Computed values

According to r²SCAN ΔSCF on r²SCAN+rVV10 geometries, a Si atom (bonded to 4 F, and to 2 Ru of the surface) of intact adsorbed SiF4 on pristine RuAl(110) (areal coverage of 1.00 per square nanometer) (remark: its lab check passed, but had no case like this; partly dissociated, with a bond stretched by over 18%; at best metastable, as a reacted form is lower) has a core-level Si 2p3/2 binding energy (from the Fermi level, calibrated to one measured line) of 101.87 eV.
According to scalar-relativistic r²SCAN, the isolated neutral Be–Co diatomic system (lowest-energy state found, classical scattering from the repulsive branch, Co incident on Be at rest, as a function of laboratory energy) (remark: not checked against measurements) has a nuclear stopping cross section (at 754 eV) of 278 eV Å², a nuclear stopping cross section (at 2262 eV) of 455 eV Å², a nuclear stopping cross section (at 7539 eV) of 640 eV Å² and a nuclear stopping cross section (at 22618 eV) of 765 eV Å².